Formula & Symmetry & Theory & Energy of mixing from In3GaPAs3 and In3GaPSb3 in the Pmm2 structure [meV/atom] \\
\hline
As2GaIn3PSb & Pm & LDA & 12.56 \\